Task: estimate the HISS result for an N dangling bond (backed by two Si) with added H near the interface of nitrided SiO2 on Si(110) (0.2 Å into the Si from interface 2) (remark: one site in one model; shallow levels aren't counted; a lower structure may be missing).
Answer: stable charge q for EV ≤ EF ≤ EC of Si 0.00 e